Calculated properties

Formula & Case & Functional & Remark & Result \\
\hline
clean Cu(110) & tricarbonyl(trimethylenemethane)ruthenium adsorbed on a full inhibitor layer of aniline (bound by aniline → C6H6N* + ½ H2; 3.7 per nm²), less one molecule per cell,, 1.08 nm² cell, gas at 10 Pa & transition-state theory on r2SCAN+rVV10 & not checked against measurements; with estimated vibrations & log10 of the equilibrium fractional coverage by the intact molecule, ignoring reactions (250 °C) -6.7 \\
bare TiN(100) & tricarbonyl(trimethylenemethane)ruthenium adsorbed on a full inhibitor layer of butanoic acid (bound by nPrCOOH → C4H7O2* + ½ H2; 5.6 per nm²), less one molecule per cell,, 1.78 nm² cell, gas at 10 Pa & transition-state theory on optB88-vdW//r2SCAN+rVV10 & not checked against measurements; its electronic state is in doubt; with estimated vibrations & log10 of the equilibrium fractional coverage by the intact molecule, ignoring reactions (250 °C) -9.2 \\
a-HfO$_{2}$ slab with 6.7 surface OH per nm² & tetrakis(dimethylamido)hafnium adsorbed on a full inhibitor layer of p-toluidine (bound by toluidine + OH* → C7H8N* + H2O; 4.2 per nm²), less one molecule per cell,, 1.19 nm² cell, gas at 10 Pa & transition-state theory on optB88-vdW//r2SCAN+rVV10 & not checked against measurements; one patch of a glass that a learned potential made; with estimated vibrations & log10 of the equilibrium fractional coverage by the intact molecule, ignoring reactions (250 °C) -4.8 \\
clean Co(0001) & bis(cyclopentadienyl)cobalt adsorbed on a full inhibitor layer of butanethiol (bound by BuSH → C4H9S* + ½ H2; 6.1 per nm²), less one molecule per cell,, 1.47 nm² cell, gas at 10 Pa & transition-state theory on rev-vdW-DF2//r2SCAN+rVV10 & not checked against measurements; its electronic state is in doubt; with estimated vibrations & log10 of the equilibrium fractional coverage by the intact molecule, ignoring reactions (250 °C) -9.1 \\
W(110), with half a layer of O in threefold hollows (2×1) & MoO2Cl2 adsorbed on a full inhibitor layer of aniline (bound by aniline → C6H6N* + ½ H2; 3.5 per nm²), 1.70 nm² cell, gas at 10 Pa & transition-state theory on optB88-vdW//r2SCAN+rVV10 & not checked against measurements; with estimated vibrations & log10 of the equilibrium fractional coverage by the intact molecule, ignoring reactions (400 °C) -9.9 \\
bare Ru(0001) & bis(ethylcyclopentadienyl)ruthenium adsorbed on a full inhibitor layer of hexanethiol (bound by HexSH → C6H13S* + ½ H2; 5.7 per nm²), less one molecule per cell,, 1.57 nm² cell, gas at 10 Pa & transition-state theory on r2SCAN+rVV10 & not checked against measurements; with estimated vibrations & log10 of the equilibrium fractional coverage by the intact molecule, ignoring reactions (250 °C) -9.0 \\
SiOCH model surface of methylated a-SiO$_{2}$ (2.8 Si-CH$_{3}$/nm², 1.4 OH/nm²) & dicobalt hexacarbonyl tert-butylacetylene adsorbed on a full inhibitor layer of (dimethylamino)trimethylsilane (bound by SiMe3(NMe2) + H* → SiC3H9* + C2H7N; 0.7 per nm²), 1.45 nm² cell, gas at 10 Pa & transition-state theory on optB88-vdW//r2SCAN+rVV10 & not checked against measurements; one patch of a glass that a learned potential made; the slab may have a lower form; with estimated vibrations & log10 of the equilibrium fractional coverage by the intact molecule, ignoring reactions (250 °C) -5.9 \\
Si0.5Ge0.5(100), with OH on each dimer's Si and H on its Ge, on alternate sides of the row & MoO2Cl2 adsorbed on a full inhibitor layer of (dimethylamino)trimethylsilane (bound by SiMe3(NMe2) + H* → SiC3H9* + C2H7N; 3.3 per nm²), 1.22 nm² cell, gas at 10 Pa & transition-state theory on HSE06-D3(BJ)//r2SCAN+rVV10 & not checked against measurements; one random arrangement of the alloy; with estimated vibrations & log10 of the equilibrium fractional coverage by the intact molecule, ignoring reactions (400 °C) -9.9 \\
clean Mo(110) & MoF6 adsorbed on a full inhibitor layer of butanethiol (bound by BuSH → C4H9S* + ½ H2; 5.9 per nm²), less one molecule per cell,, 1.54 nm² cell, gas at 10 Pa & transition-state theory on optB88-vdW//r2SCAN+rVV10 & not checked against measurements; with estimated vibrations & log10 of the equilibrium fractional coverage by the intact molecule, ignoring reactions (400 °C) 0.0 \\
bare CoSi$_{2}$(111) slab with a Si-Co-Si top trilayer & MoCl5 adsorbed on a full inhibitor layer of butanethiol (bound by BuSH → C4H9S* + H*; 3.6 per nm²), less one molecule per cell,, 1.10 nm² cell, gas at 10 Pa & transition-state theory on r2SCAN+rVV10 & not checked against measurements; with estimated vibrations & log10 of the equilibrium fractional coverage by the intact molecule, ignoring reactions (400 °C) 0.0 \\
disordered RuO2 layer on Ru(0001), with 3.8 OH per nm² (a model of ruthenium's native oxide) & tetrakis(dimethylamido)molybdenum adsorbed, 1.57 nm² cell, gas at 10 Pa & transition-state theory on rev-vdW-DF2//r2SCAN+rVV10 & not checked against measurements; includes a change of the surface's moments; includes a rearrangement of the surface; its electronic state is in doubt; one patch of a glass that a learned potential made & log10 of the equilibrium fractional coverage by the intact molecule, ignoring reactions (250 °C) 0.0 \\
amorphous Si$_{3}$N$_{4}$ functionalized with fluorine at 4.3 atoms/nm² and NH at 4.3 groups/nm² & bis(cyclopentadienyl)ruthenium adsorbed, 1.16 nm² cell, gas at 10 Pa & transition-state theory on r2SCAN+rVV10 & not checked against measurements; one patch of a glass that a learned potential made; the slab has a lower form & log10 of the equilibrium fractional coverage by the intact molecule, ignoring reactions (250 °C) -6.9 \\
bare cubic TaN(100), distorted & butanethiol adsorbed, 1.54 nm² cell, gas at 10 Pa & transition-state theory on rev-vdW-DF2//r2SCAN+rVV10 & not checked against measurements; a structure isn't fully relaxed; its electronic state is in doubt; the ideal slab's distortion is peculiar to this cell & log10 of the equilibrium fractional coverage by the intact molecule, ignoring reactions (250 °C) -2.6 \\
a-Al$_{2}$O$_{3}$ slab with 7.2 surface OH per nm² & MoO2Cl2 adsorbed on a full inhibitor layer of trimethoxy(phenyl)silane (bound by SiPh(OMe)3 + H* → SiC8H11O2* + CH4O; 1.8 per nm²), less one molecule per cell,, 1.11 nm² cell, gas at 10 Pa & transition-state theory on ωB97M-V//r2SCAN+rVV10 & not checked against measurements; one patch of a glass that a learned potential made; the slab has a lower form; with estimated vibrations & log10 of the equilibrium fractional coverage by the intact molecule, ignoring reactions (400 °C) -2.6 \\
hydroxylated monoclinic ZrO$_{2}$($\bar{1}$11) facet bearing 4.5 bridging OH groups per square nanometer & H2 adsorbed on a full inhibitor layer of ethanol (bound by EtOH + OH* → C2H5O* + H2O; 4.5 per nm²), 1.33 nm² cell, gas at 10 Pa & transition-state theory on optB88-vdW//r2SCAN+rVV10 & r2SCAN+rVV10 missed its lab check on layers' densities and losses & log10 of the equilibrium fractional coverage by the intact molecule, ignoring reactions (250 °C) -7.9 \\
Si(100)-2×1 fully covered by H–Si–Si–OH dimers with the same orientation along the row & tetrakis(dimethylamido)hafnium adsorbed on a full inhibitor layer of (dimethylamino)trimethylsilane (bound by SiMe3(NMe2) + H* → SiC3H9* + C2H7N; 3.4 per nm²), less one molecule per cell,, 1.18 nm² cell, gas at 10 Pa & transition-state theory on r2SCAN+rVV10 & not checked against measurements; with estimated vibrations & log10 of the equilibrium fractional coverage by the intact molecule, ignoring reactions (250 °C) -8.1 \\